PBEsol run on Cd3SSeTe (space group P3m1), (11-20)-plane biaxial strain: -3% (remark: doubtful) finished: elastic strain energy = 12.46 meV per atom
EAM (force field) run on CoAu2Ag (space group C2/m), +0.8% strain applied along the [100] axis finished: elastic strain energy = 0.392 meV per atom, σ_uniaxial (tensile > 0) = 1.009 GPa
PET-MAD-S 1.6 (machine-learned potential) run on SnGeO4 (space group Cmmm), -1.5% uniaxial strain along [001] finished: elastic strain energy = 2.686 meV per atom, σ_uniaxial (tensile > 0) = -5.467 GPa
r²SCAN run on Mn2FeNi (space group P2/m), (001)-plane biaxial strain: +0.8% (remark: doubtful) finished: elastic strain energy = 1.356 meV per atom, average in-plane stress (tensile positive) = 2.155 GPa
PET-OMat-S (machine-learned potential) run on HfNbN2 (space group P-6m2), (0001)-plane biaxial strain: +0.5% finished: elastic strain energy = 1.001 meV per atom, average in-plane stress (tensile positive) = 2.818 GPa
r²SCAN run on Ge2Sb2Te5 (space group Cm), -3% uniaxial strain along [001] finished: elastic strain energy = 5.939 meV per atom, σ_uniaxial (tensile > 0) = -2.026 GPa
PET-MAD-S 1.6 (machine-learned potential) run on Ba2SrTi3O9 (space group Pm), (001)-plane biaxial strain: +0.8% finished: elastic strain energy = 1.020 meV per atom, average in-plane stress (tensile positive) = 1.583 GPa
SevenNet-l3i5+D3(BJ) (machine-learned potential) run on ScInN2 (space group P4/mmm), -1% strain applied along the [110] axis finished: elastic strain energy = 1.134 meV per atom, σ_uniaxial (tensile > 0) = -3.067 GPa